Calculated properties

Within rev-vdW-DF2 with HSE06 band edges, Crᵢ in boron nitride [#216] (chemical potentials referenced to the elemental phases) (remark: a lower state may be missing; not checked against measurements) is found to have a formation energy with the Fermi level at midgap of 13.05 eV and a preferred defect charge q with the electron chemical potential at mid-gap of 0.00 e.
Y on C's site in C [Fd-3m] (with the pure elements as reservoirs) was studied in r2SCAN with HSE06 band edges (remark: not converged with the cell's size; not checked against measurements), where its formation energy with the Fermi level at midgap equals 16.39 eV and its preferred defect charge q with the electron chemical potential at mid-gap equals -1 e.
P_O in sinoite (disilicon dinitride oxide) (chemical potentials referenced to the elemental phases) was studied in rev-vdW-DF2 with HSE06 band edges (remark: not converged with the cell's size; not checked against measurements), where its formation energy with the Fermi level at midgap equals 6.30 eV and its preferred defect charge q with the electron chemical potential at mid-gap equals -1 e.
Interstitial C in 1T-HfS2 [P-3m1] (with the pure elements as reservoirs) was studied in HSE (remark: a lower state may be missing; not checked against measurements), where its formation energy with the Fermi level at midgap equals 4.20 eV, its preferred defect charge q with the electron chemical potential at mid-gap equals 0.00 e, its formation energy at the VBM for charge state +4 equals 1.85 eV, its formation energy at the VBM for charge state +3 equals 2.28 eV, its formation energy at the VBM for charge state 0 equals 4.20 eV and its formation energy at the VBM for charge state -1 equals 5.13 eV.
Within rev-vdW-DF2 with HSE06 band edges, Si_Zr in baddeleyite (zirconia) (chemical potentials referenced to the elemental phases) (remark: not checked against measurements) is found to have a formation energy with the Fermi level at midgap of 4.47 eV and a preferred defect charge q with the electron chemical potential at mid-gap of 0.00 e.
Br on C's site in 3C-SiC [F-43m] (with the pure elements as reservoirs) was studied in rev-vdW-DF2 with HSE06 band edges (remark: not converged with the cell's size; an unsure finite-size correction; not checked against measurements), where its formation energy with the Fermi level at midgap equals 4.95 eV and its preferred defect charge q with the electron chemical potential at mid-gap equals 3 e.
Moᵢ in wurtzite aluminum nitride [#186] (chemical potentials referenced to the elemental phases) was studied in r2SCAN with HSE06 band edges (remark: a lower state may be missing; an unsure finite-size correction; not checked against measurements), where its formation energy with the Fermi level at midgap equals 9.11 eV and its preferred defect charge q with the electron chemical potential at mid-gap equals 2 e.
Within HSE, P_Y in rhombohedral yttrium oxyfluoride (chemical potentials referenced to the elemental phases) (remark: a hybrid suits this metal reservoir poorly; not checked against measurements) is found to have a formation energy with the Fermi level at midgap of 5.14 eV, a preferred defect charge q with the electron chemical potential at mid-gap of 2 e, a formation energy at the VBM for charge state +2 of -1.49 eV and a formation energy at the VBM for charge state 0 of 6.84 eV.
Within HSE, Au_In in zinc-blende indium arsenide (chemical potentials referenced to the elemental phases) (remark: not checked against measurements) is found to have a formation energy with the Fermi level at midgap of 2.17 eV, a preferred defect charge q with the electron chemical potential at mid-gap of 0.00 e, a formation energy at the VBM for charge state 0 of 2.17 eV and a formation energy at the VBM for charge state -1 of 2.55 eV.
Ga_Li in LiNbO3-type lithium tantalate (chemical potentials referenced to the elemental phases) was studied in HSE (remark: not checked against measurements), where its formation energy with the Fermi level at midgap equals 0.12 eV, its preferred defect charge q with the electron chemical potential at mid-gap equals 2 e, its formation energy at the VBM for charge state +2 equals -5.37 eV and its formation energy at the VBM for charge state 0 equals 4.76 eV.
Within rev-vdW-DF2 with HSE06 band edges, Ruᵢ in ordered Sc₀.₁₂₅Al₀.₈₇₅N [#8] (ordered compound, μi set to the pure elements) (remark: a lower state may be missing; an unsure finite-size correction; not checked against measurements) is found to have a formation energy with the Fermi level at midgap of 6.34 eV and a preferred defect charge q with the electron chemical potential at mid-gap of 2 e.
Gd_Cd in wurtzite cadmium selenide (chemical potentials referenced to the elemental phases) was studied in HSE (remark: the guest's 4f shell is frozen; not checked against measurements), where its formation energy with the Fermi level at midgap equals -2.92 eV, its preferred defect charge q with the electron chemical potential at mid-gap equals 1 e and its formation energy at the VBM for charge state +1 equals -3.71 eV.
Within rev-vdW-DF2 with HSE06 band edges, vanadium incorporated on the Si sublattice in α-silicon nitride [#159] (6c Wyckoff site, 4 N neighbors at an average of 1.74 Å, chemical potentials referenced to the elemental phases (Δμi = 0)) (remark: not checked against measurements) is found to have a formation energy with the Fermi level at midgap of 1.87 eV and a preferred defect charge q with the electron chemical potential at mid-gap of 0.00 e.
Within r2SCAN with HSE06 band edges, Br on As's site in zinc-blende AlAs [F-43m] (with the pure elements as reservoirs) (remark: not checked against measurements) is found to have a formation energy with the Fermi level at midgap of 1.35 eV and a preferred defect charge q with the electron chemical potential at mid-gap of 2 e.
Within rev-vdW-DF2 with HSE06 band edges, C_Hf in hafnium oxide [#29] (chemical potentials referenced to the elemental phases) (remark: not checked against measurements) is found to have a formation energy with the Fermi level at midgap of 9.05 eV and a preferred defect charge q with the electron chemical potential at mid-gap of 0.00 e.
Br on As's site in zinc-blende GaAs [F-43m] (with the pure elements as reservoirs) was studied in r2SCAN with HSE06 band edges (remark: not checked against measurements), where its formation energy with the Fermi level at midgap equals 1.26 eV and its preferred defect charge q with the electron chemical potential at mid-gap equals 2 e.